thiophene adsorbed on Si(100)-(2×1), with one H on each dimer atom, molecularly adsorbed at 0.85 per nm² | rev-vdW-DF2//r2SCAN+rVV10 (remark: not checked against measurements) | adsorption energy (negative if bound) -0.30 eV